First-principles data

compound & space group & system & theory & remark & result \\
\hline
(101)-oriented α-cristobalite SiO2 with a single-silanol surface concentration of 4.9 × 10¹⁴ cm⁻² & - & N atom (in C4H13N2Zr; bonded to 2 C and Zr; one of 2 alike) of the adsorbed product of the step O-Zr(NMe2)3* → O-ZrH(NMe2)2* + MeN=CH2 (earlier: Zr(NMe2)4 binds at O-H and loses NMe2 as HNMe2), coverage 0.61 per nm² & HSE06 ΔSCF on r²SCAN+rVV10 geometries & not checked against measurements; the product may have lower forms & N 1s BE shift vs. N bonded to 2 C and Zr in TDMAZ vapor 0.16 eV \\
β-trisilicon tetranitride & - & C_{Si}-C_{Si} associate, charge -2, atom: N with 2 Si at 1.62 Å, 2.7 Å from the defect & PBEsol ΔSCF on r²SCAN geometries & such values missed their lab check & N 1s BE shift referenced to the same crystallographic site in the pristine host -3.25 eV; ΔE_B(N 1s) relative to the perfect-crystal N site average -3.15 eV \\
wurtzite GaN & P63mc & Sn on Ga's site next to a vacancy of Ga, charge -2, atom: N with 3 Ga at 1.84 to 1.85 Å, 2.1 Å from the defect & r²SCAN ΔSCF & such values missed their lab check & ΔBE(N 1s) vs. defect-free bulk -2.23 eV; initial-state N 1s binding-energy shift with respect to the pristine crystal -2.28 eV; final-state contribution to the N 1s core-level shift relative to the perfect crystal 0.05 eV \\
monoclinic hafnium dioxide & P2_1/c, No. 14 & N_{O}-Sn_{Hf} associate, charge -1, on the O site with 4 Hf at 2.14 to 2.25 Å, atom: N with 1 Sn at 2.06 Å, 3 Hf at 2.15 to 2.21 Å and 1 O at 2.57 Å, part of the defect & r²SCAN ΔSCF & such values missed their lab check & N 1s core-level shift with respect to N_O in the -1 charge state 0.35 eV; initial-state N 1s binding-energy shift with respect to the N_O defect with charge -1 0.43 eV; N 1s XPS shift due to final-state effects (referenced to nitrogen substituting for oxygen in the -1 charge state) -0.08 eV \\
Ru(0001) with one hcp-bound O atom per four top-layer Ru atoms (2×2 periodicity) & - & N atom (in NH2; bonded to 2 H, and to 2 Ru of the surface) of the adsorbed product of the step NH3 → NH2* + H* (NH3 dissociates at a bond to H), coverage 0.99 per nm² & r²SCAN ΔSCF on r²SCAN+rVV10 geometries & not checked against measurements; the product may have lower forms & nitrogen 1s core-electron binding energy shift (ΔCEBE) from N bonded to 3 H in gaseous NH3, after addition of the work function of the surface without adsorbate -2.38 eV; nitrogen 1s chemical shift (initial-state part, relative to nitrogen bonded to 3 H in NH3 vapour, after adding the work function of the surface without adsorbates) 2.30 eV; core-hole screening part of ΔE_B(N 1s) relative to N coordinated by 3 H in NH3(g), with the adsorbate-free work function Φ added -4.68 eV \\